With r2SCAN, we obtain for the recoil ejection of H from the surface of Ge(100)-(2×1):H with one H per dimer Ge atom (outermost H atom held by 1 H-Ge bond to the surface, recoil direction 50° from the outward normal with random open azimuth, 1.28 nm² cell, 0 K) (remark: Bader's method divides the host's own bonds unreliably) an average QTAIM charge of the Ge atoms directly bonded to it before the impulse of 0.28 e.